Calculations on a C atom (in C12H31AlN3; bonded to 2 H, N and C; C-N 1.45 Å, C-C 1.53 Å; one of 4 alike) of reacted Al(NEt2)3 (turned into C12H31AlN3 (with H from the slab, on O)) on hydroxylated α-cristobalite SiO₂(101) (single silanols, 4.9 OH/nm²) (coverage 0.61 × 10¹⁴ cm⁻²) with r2SCAN ΔSCF on r2SCAN+rVV10 geometries (remark: not checked against measurements; other products may be lower) yield a core-level C 1s binding-energy shift (relative to C bonded to 2 H, N and C in gaseous Al(NEt2)3) of 0.13 eV, an initial-state part of the C 1s shift (relative to C bonded to 2 H, N and C in gaseous Al(NEt2)3) of 0.65 eV and a final-state (screening) part of the C 1s shift (relative to C bonded to 2 H, N and C in gaseous Al(NEt2)3) of -0.52 eV. Calculations on Cl loss from SiH₃Cl* to give SiH₃* and Cl* on the Si-terminated (111) facet of C54-type TiSi₂ already carrying 8.8 Si adatoms per nm² (in-plane cell area 1.36 nm²) with RPBE//rev-vdW-DF2 yield a reverse activation barrier from the separately adsorbed products of 1.27 eV and an energy of the transition state relative to the gas-phase reactant of 0.98 eV. Calculations on SiH3 adsorbed on bare RuAl(110) (coverage 1.00 per nm², intact) with RPBE (remark: partly dissociated, with a bond stretched by over 18%; at best metastable, as a reacted form is lower in r2SCAN+rVV10) yield a shortest bond from adsorbate H to surface Ru of 1.71 Å. Calculations on the reaction MoCl5 → MoCl4* + Cl* at a full inhibitor layer of thiophene (bound by thiophene → C4H4S*; 2.6 per nm²), less one molecule per cell, on Mo(110) (clean surface) (A = 1.54 nm² per cell) with optB88-vdW//r2SCAN+rVV10 (remark: not checked against measurements) yield a reaction energy (from the separated reactants to the adsorbed products) of -6.52 eV. Calculations on damiaoite (PtIn₂) with DFT (PBEsol) (remark: not checked against measurements) yield a Fermi surface area summed over both spins of 32.5 Å⁻², a mean Fermi velocity of 11.8 ×10⁵ m/s and a density of states at the Fermi level of 0.382 states/(eV atom). With transition-state theory on r2SCAN+rVV10, we obtain for SiH3(NSi2H6) adsorbed on bare W(110) (1.13 nm² cell) a Arrhenius activation energy of molecular desorption (250 °C) of 7.04 eV, a log10 of the prefactor of molecular desorption in s⁻¹ (250 °C) of 21.5, a log10 of the rate constant of molecular desorption in s⁻¹ (150 °C) of -62.4, a log10 of the rate constant of molecular desorption in s⁻¹ (250 °C) of -46.3, a log10 of the rate constant of molecular desorption in s⁻¹ (350 °C) of -35.5 and a log10 of the rate constant of molecular desorption in s⁻¹ (450 °C) of -27.6. With r2SCAN+rVV10, we obtain for single Bi atom on unsupported 1H-phase MoS₂ monolayer with a Mo vacancy and three of the S atoms bonded to it also missing, cut from the upper face (remark: this method missed its lab check) a binding energy (at its deepest site, against the free atom, positive if bound) of 2.37 eV, an energy relative to the free atom (at the transition state for passing through) of -0.70 eV, an energy relative to bulk Bi (at its deepest site) of 0.17 eV, an energy relative to bulk Bi (at the transition state for passing through) of 1.85 eV, an energy relative to an adatom on the pristine sheet (at its deepest site) of -2.05 eV and an energy relative to an adatom on the pristine sheet (at the transition state for passing through) of -0.37 eV. With a mean-field microkinetic model on rev-vdW-DF2 (worse than guessing on published processes), we obtain for thermal atomic layer deposition of CoSi₂ on the silicon-terminated (111) surface of CoSi₂ from Co(TMEDA)Cl₂ followed by SiH₃CH₃ (doses: 10 Pa for 2 s then 100 Pa for 10 s, with 5 s purges, tmeda: tetramethylethylenediamine) (remark: this model missed its lab check; growth from the precursor alone may be false; the precursor already loosens a ligand as it lands; the model has no sink for the precursor's carbon, so any that stays limits growth; some by-products' volatility is assumed; saturation is unsure, as dense layers rebuild the surface; the precursor may go on decomposing, so the real window may end far lower; a dose's limit may be the assumed depth at some temperatures) a lowest temperature of the ALD window (scanned from 50 to 400 °C) of 275 °C. With rev-vdW-DF2, we obtain for an adlayer of Me-amd on Sc/Si-terminated ScSi(010) (axes c < a < b) (1.6 nm² cell, Me-amd: N,N'-dimethylacetamidinate) (remark: not checked against measurements; a forced packing, past saturation) a mean formation energy per adsorbate (4.4 per nm², against CH4(g), NH3(g) and H2(g)) of 2.93 eV. Calculations on the gas-phase reaction PH2(iPr) → PH3 + propene with r2SCAN-D4//PBE0-D3(BJ) (remark: not checked against measurements) yield an activation enthalpy at 298 K (one step) of 254.1 kJ/mol. Calculations on Al1 N1 (space group P6₃mc) (wurtzite, (112̄0)[0001] shear, all other stress components relaxed) with r2SCAN meta-GGA (remark: past the first instability in r2SCAN) yield a shortest Al-N distance (among the unstrained crystal's neighbours, at the highest stress) of 1.86 Å and a longest Al-N distance (among the unstrained crystal's neighbours, at the highest stress) of 1.99 Å. Calculations on a chlorine interstitial in Al1 Rh1 (space group Pm3̄m) (p(HCl) = p(H₂) = 1 bar, assuming no compound formation) with PBEsol on rescaled r2SCAN geometries (remark: not checked against measurements; the small cell strains the interstitial, raising its energy) yield a log10 of the solubility in Cl atoms per host atom (100 °C) of -107.8, a log10 of the solubility in Cl atoms per host atom (400 °C) of -61.8 and a log10 of the solubility in Cl atoms per host atom (800 °C) of -40.4.